Simulation summary

We ran HSE on an Al_La center in hexagonal lanthanum(III) oxide (overall spin moment 1 μB when the defect charge is +1, 0 μB when it is 0) and found that its mass-weighted displacement ΔQ between the charge states (+1/0) is 3.64 amu^½ Å and its largest displacement of an atom between the charge states (+1/0) is 0.26 Å.
When a nearest-neighbor Sr_Hf–H_i pair in monoclinic hafnium dioxide [No. 14] (overall spin moment 0 μB when the defect charge is +1, 1 μB when it is 0) is calculated with HISS (remark: one charge is never the lowest (negative U)), the mass-weighted displacement ΔQ between the charge states (+1/0) is 5.42 amu^½ Å and the largest displacement of an atom between the charge states (+1/0) is 0.59 Å.
When a Mg_Si center in diamond cubic elemental silicon [No. 227] (overall spin moment 2 μB when the defect charge is 0, 1 μB when it is -1) is calculated with DD-r²SCAN (remark: the spin is unsure), the mass-weighted displacement ΔQ between the charge states (0/-1) is 1.36 amu^½ Å and the largest displacement of an atom between the charge states (0/-1) is 0.10 Å.
We ran HSE on a vacancy of Si in 4H-SiC [P63mc] (on the hexagonal site of Si, net spin 2 μB at charge 0 and 3 μB at charge -1, in a metastable form at charge 0) (remark: may be a broken-symmetry spin state) and found that its mass-weighted displacement ΔQ between the charge states (0/-1) is 0.67 amu^½ Å and its largest displacement of an atom between the charge states (0/-1) is 0.06 Å.
When a nearest-neighbor V_O–V_O pair in β-gallia (3-fold Ga-coordinated O site (mean distance 1.91 Å) and 3-fold Ga-coordinated O site (mean distance 1.87 Å), total magnetic moment 1 μB for q = +1 and 0 μB for q = 0, metastable configuration for q = 0) is calculated with HISS (remark: one charge is never the lowest (negative U)), the mass-weighted displacement ΔQ between the charge states (+1/0) is 6.76 amu^½ Å and the largest displacement of an atom between the charge states (+1/0) is 0.73 Å.
We ran DD-r²SCAN on a nearest-neighbor Mn_Ga–V_Ga pair in hexagonal gallium mononitride (overall spin moment 5 μB when the defect charge is 0, 4 μB when it is -1) (remark: the spin is unsure) and found that its mass-weighted displacement ΔQ between the charge states (0/-1) is 1.76 amu^½ Å and its largest displacement of an atom between the charge states (0/-1) is 0.12 Å.
When a V_In center in bixbyite indium sesquioxide (In site surrounded by 6 O atoms averaging 2.19 Å away, m_tot(q = 0) = 1 μB, m_tot(q = -1) = 0 μB) is calculated with DD-r²SCAN (remark: one charge is never the lowest (negative U)), the mass-weighted displacement ΔQ between the charge states (0/-1) is 3.42 amu^½ Å and the largest displacement of an atom between the charge states (0/-1) is 0.13 Å.
When a nearest-neighbor V_Ga–H_i pair in indium gallium zinc oxide [No. 10] (ordered cation arrangement, net magnetization 1 μB (q = +1), 0 μB (q = 0)) is calculated with DD-r²SCAN (remark: one charge is never the lowest (negative U)), the mass-weighted displacement ΔQ between the charge states (+1/0) is 3.14 amu^½ Å and the largest displacement of an atom between the charge states (+1/0) is 0.16 Å.
When interstitial H near the interface of SiO2 on Si(001) (model 2) (5.3 Å into the amorphous SiO2 from interface 1, bonded to 1 O at charge +1, bonded to 1 Si at charge -1) is calculated with HSE (remark: one site in one model; a metastable level; its depth differs with its charge; this method missed its lab check; includes rebonding), the mass-weighted displacement ΔQ between the charge states (0/-1) is 8.9 amu^½ Å.
We ran HISS on a Se_O center in α-quartz silicon(IV) oxide (overall spin moment 1 μB when the defect charge is +1, 0 μB when it is 0) and found that its mass-weighted displacement ΔQ between the charge states (+1/0) is 1.78 amu^½ Å and its largest displacement of an atom between the charge states (+1/0) is 0.12 Å.
When Te on O's site in monoclinic ZrO2 [P21/c] (on the O site with 4 Zr neighbours at a mean 2.21 Å, net spin 1 μB at charge +3 and 0 μB at charge +2, in a metastable form at charge +2) is calculated with DD-r²SCAN (remark: it has rearranged away from the named sites; one charge is never the lowest (negative U)), the mass-weighted displacement ΔQ between the charge states (+3/+2) is 3.33 amu^½ Å and the largest displacement of an atom between the charge states (+3/+2) is 0.27 Å.
We ran HSE on extra O atom at an interstitial site near the amorphous Al2O3/amorphous InGaZnO4 interface (2.3 Å from interface 1 in a-InGaZnO4, bonded to 2 O for q = +2 and to 2 Ga + 1 Zn for q = -2) (remark: one site in one model; a metastable level; includes a wider rearrangement of the stack; this method missed its lab check; includes rebonding) and found that its mass-weighted displacement ΔQ between the charge states (+2/+1) is 26.1 amu^½ Å.
When an O_P center in zinc-blende gallium monophosphide (overall spin moment 0 μB when the defect charge is +1, 1 μB when it is 0) is calculated with DD-r²SCAN (remark: this level is far from its measurements), the mass-weighted displacement ΔQ between the charge states (+1/0) is 3.60 amu^½ Å and the largest displacement of an atom between the charge states (+1/0) is 0.40 Å.
When a V_C center in cubic diamond (carbon) (spin state with total moment 0 μB for defect charge 0 and 1 μB for defect charge -1, metastable form of the defect at charge -1) is calculated with DD-r²SCAN (remark: the spin is unsure; may be a broken-symmetry spin state), the mass-weighted displacement ΔQ between the charge states (0/-1) is 0.39 amu^½ Å and the largest displacement of an atom between the charge states (0/-1) is 0.05 Å.
When interstitial H near the Si(001)/Si3N4 interface (0.3 Å into the Si from interface 2, bonded to 1 N at charge +1, bonded to 1 Si at charge -1) is calculated with HSE (remark: one site in one model; a metastable level; the H stays a proton, with its electrons on the stack's own atoms; this method missed its lab check; includes rebonding), the mass-weighted displacement ΔQ between the charge states (0/-1) is 9.8 amu^½ Å.
We ran HISS on a Sn_Zn center in sphalerite (zinc(II) sulfide) (overall spin moment 1 μB when the defect charge is +1, 0 μB when it is 0) and found that its mass-weighted displacement ΔQ between the charge states (+1/0) is 4.04 amu^½ Å and its largest displacement of an atom between the charge states (+1/0) is 0.23 Å.
When a S_O center in periclase (magnesium monoxide) (overall spin moment 0 μB when the defect charge is +4, 1 μB when it is +3) is calculated with HSE (remark: one charge is never the lowest (negative U); an unsure charge correction), the mass-weighted displacement ΔQ between the charge states (+4/+3) is 7.93 amu^½ Å and the largest displacement of an atom between the charge states (+4/+3) is 1.03 Å.
When a N_i center in wurtzite zinc monoxide [No. 186] (overall spin moment 2 μB when the defect charge is +1, 1 μB when it is 0) is calculated with r²SCAN, the mass-weighted displacement ΔQ between the charge states (+1/0) is 2.44 amu^½ Å and the largest displacement of an atom between the charge states (+1/0) is 0.14 Å.
When a V_Si center in hafnon (hafnium(IV) silicate) (spin state with total moment 1 μB for defect charge -3 and 0 μB for defect charge -4, metastable form of the defect at charge -3) is calculated with HSE (remark: one charge is never the lowest (negative U); an unsure charge correction), the mass-weighted displacement ΔQ between the charge states (-3/-4) is 3.43 amu^½ Å and the largest displacement of an atom between the charge states (-3/-4) is 0.18 Å.
When V_O near the Si4O5N2/Si(001) interface (2-coordinated site (all Si) in amorphous Si4O5N2, 2.7 Å away from interface 2) is calculated with HSE (remark: one site in one model; one charge is only metastable; a lower state of another sort isn't counted; this method missed its lab check; includes rebonding), the mass-weighted displacement ΔQ between the charge states (+2/0) is 12.7 amu^½ Å.
When Pd on Al's site in α-Al2O3 [R-3c] (net spin 1 μB at charge 0 and 2 μB at charge -1) is calculated with HSE, the mass-weighted displacement ΔQ between the charge states (0/-1) is 1.63 amu^½ Å and the largest displacement of an atom between the charge states (0/-1) is 0.13 Å.
We ran HSE on an O vacancy near an interface of the HfO2/SiO2/Si(001) stack (in amorphous HfO2, 1.1 Å from the first SiO2/HfO2 interface (interface 2), site coordinated by 3 Hf) (remark: one site in one model; a metastable level; not converged with the cell's size; a lower structure may be missing; this method missed its lab check; includes rebonding) and found that its mass-weighted displacement ΔQ between the charge states (+2/+1) is 13.6 amu^½ Å.
We ran DD-r²SCAN on a Ti_Si center in beta-trisilicon tetranitride [No. 176] (overall spin moment 0 μB when the defect charge is 0, 1 μB when it is -1) and found that its mass-weighted displacement ΔQ between the charge states (0/-1) is 1.02 amu^½ Å and its largest displacement of an atom between the charge states (0/-1) is 0.09 Å.
When Hf on Ga's site in zinc-blende GaAs [F-43m] (net spin 0 μB at charge +1 and 1 μB at charge 0) is calculated with HSE, the mass-weighted displacement ΔQ between the charge states (+1/0) is 1.26 amu^½ Å and the largest displacement of an atom between the charge states (+1/0) is 0.03 Å.
When H interstitial (H_i) near the interface, nitrided SiO2 on 4H-SiC polar faces (4.9 Å into the 4H-SiC from interface 1, the Si face, (0001), of 4H-SiC against nitrided SiO2, bonded to 1 C + 1 Si at charge +1, bonded to 2 Si at charge -1) is calculated with HSE (remark: one site in one model; its depth differs with its charge; this method missed its lab check; includes rebonding), the mass-weighted displacement ΔQ between the charge states (+1/-1) is 4.3 amu^½ Å.
When a V_Al center in 2H-aluminium nitride (overall spin moment 2 μB when the defect charge is +1, 3 μB when it is 0) is calculated with DD-r²SCAN (remark: may be a broken-symmetry spin state), the mass-weighted displacement ΔQ between the charge states (+1/0) is 1.02 amu^½ Å and the largest displacement of an atom between the charge states (+1/0) is 0.10 Å.
We ran HSE on interstitial H near the interface of SiO2 on Si0.5Ge0.5(001) strained to Si (5.6 Å into the amorphous SiO2 from interface 1, bonded to 1 O at charge +1, bonded to 1 Si at charge -1) (remark: one site in one model; one charge is only metastable; this method missed its lab check; includes rebonding) and found that its mass-weighted displacement ΔQ between the charge states (+1/0) is 4.8 amu^½ Å.
We ran HSE on an interface-adjacent H interstitial at the coherent Al0.5Ga0.5N/GaN(0001) heterointerface (2.4 Å into the Al0.5Ga0.5N from interface 1, the Ga face, (0001), of GaN against Al0.5Ga0.5N, bonded to 1 N at charge +1, bonded to 2 Al + 1 Ga at charge -1) (remark: one site in one model; its depth differs with its charge; this method missed its lab check; includes rebonding) and found that its mass-weighted displacement ΔQ between the charge states (+1/-1) is 8.5 amu^½ Å.
When interstitial H near the strained-Si0.5Ge0.5/Si(001) interface (pseudomorphic) (4.2 Å into the Si0.5Ge0.5 from interface 1, 2 Si neighbours at charge +1, 1 Si at charge -1) is calculated with HSE (remark: one site in one model; this method missed its lab check; includes rebonding), the mass-weighted displacement ΔQ between the charge states (+1/-1) is 5.7 amu^½ Å.